Within HSE06, NaBaNb2O6 (space group P4/mmm, tetragonal) is found to have an E_form of -2.75 eV per atom. Within r2SCAN, an atomically thin sheet of CoAsO4 (space group C2/m, monoclinic) (1 layer) (remark: doubtful: it includes the strain energy of another functional's geometry) is found to have an E_form of -1.28 eV per atom. Within PBEsol, Pt4Cu3Al3 (space group P3m1, trigonal) is found to have an E_form of -0.50 eV per atom. Ba2VSe4 (space group P21/m, monoclinic) was studied in r2SCAN, where its E_form equals -1.74 eV per atom. Within r2SCAN, NdCuGa3 (space group I4mm, tetragonal) is found to have an E_form of -0.58 eV per atom. BaMgS2 (space group Pmmn, orthorhombic) was studied in WC (remark: doubtful: it includes the strain energy of another functional's geometry), where its E_form equals -1.81 eV per atom. Within SevenNet-0 (machine-learned potential), AgCuTl2Cl6 (space group I4/mmm, tetragonal) is found to have an E_form of -0.77 eV per atom. Janus SnSSe (space group P3m1) was studied in r2SCAN+D3(BJ), where its E_form equals -0.50 eV per atom. Within rev-vdW-DF2, ordered Sn0.5Ge0.5O2 (space group I41md, tetragonal) (remark: doubtful: it includes the strain energy of another functional's geometry) is found to have an E_form of -1.79 eV per atom. CsKNH5 (space group Cm, monoclinic) was studied in r2SCAN, where its E_form equals -0.28 eV per atom. TiCuGeSi (space group P4/nmm, tetragonal) was studied in PBEsol, where its E_form equals -0.48 eV per atom. Ga4BNP4 (space group Cm, monoclinic) was studied in r2SCAN (remark: doubtful: it includes the strain energy of another functional's geometry), where its E_form equals -0.36 eV per atom. Y2AuP2O (space group C2/m, monoclinic) was studied in PBEsol, where its E_form equals -1.76 eV per atom. LaRhIn (space group P-62m) was studied in r2SCAN, where its E_form equals -0.81 eV per atom. Ba2Bi (space group I4/mmm, tetragonal) was studied in LDA (remark: doubtful: it includes the strain energy of another functional's geometry), where its E_form equals -0.88 eV per atom. SrCu2Sn (space group P63/mmc) was studied in PET-OMAD-S (machine-learned potential), where its E_form equals -0.26 eV per atom. Within HSE06, Hf3ZnO (space group Cmcm, orthorhombic) (remark: doubtful: it includes the strain energy of another functional's geometry) is found to have an E_form of -1.14 eV per atom. YAlGeO5 (space group Pbam, orthorhombic) was studied in r2SCAN-L (remark: doubtful: it includes the strain energy of another functional's geometry), where its E_form equals -2.93 eV per atom. FeSN (space group Pmn21, orthorhombic) was studied in r2SCAN, where its E_form equals -0.07 eV per atom. YCuSTe (space group P21/c, monoclinic) was studied in PBEsol, where its E_form equals -1.22 eV per atom. PtPd3Te2Se6 (space group P1, triclinic) was studied in PET-MAD-S 1.6 (machine-learned potential) (remark: doubtful: it includes the strain energy of another functional's geometry), where its E_form equals -0.35 eV per atom. Within PBEsol, Pb4Ti2ZrSnO12 (space group Fmm2, orthorhombic) is found to have an E_form of -2.19 eV per atom. Within optB88-vdW, an atomically thin sheet of Nb2CSTe (space group P3m1, trigonal) (1 layer) (remark: doubtful: it includes the strain energy of another functional's geometry) is found to have an E_form of -0.75 eV per atom. ordered Hf1.25Zr0.75S (space group Cm, monoclinic) was studied in PBEsol, where its E_form equals -1.13 eV per atom. Within OFR2, LaZnSi (space group I41md, tetragonal) (remark: doubtful: it includes the strain energy of another functional's geometry) is found to have an E_form of -0.69 eV per atom. Within MACE-MPA-0+D3(BJ) (machine-learned potential), ScAuSnS4 (space group Imma, orthorhombic) is found to have an E_form of -0.93 eV per atom. Nb2Sn2Te5SSe2 (space group Cm, monoclinic) was studied in r2SCAN+rVV10, where its E_form equals -0.45 eV per atom. Within HSE06, In2Al6AsPSb6 (space group Cm, monoclinic) is found to have an E_form of -0.30 eV per atom. Within r2SCAN, Sc5Ru4Ga (space group P4/mmm, tetragonal) is found to have an E_form of -0.65 eV per atom. Within r2SCAN-L, RuAl8 (space group I4/mmm) (remark: doubtful: it includes the strain energy of another functional's geometry) is found to have an E_form of -0.17 eV per atom. Within rev-vdW-DF2, V3W3N4 (space group P4mm) (remark: doubtful: it includes the strain energy of another functional's geometry) is found to have an E_form of -0.81 eV per atom. Within PBEsol, SrLaAgIn (space group F-43m, cubic) is found to have an E_form of -0.34 eV per atom.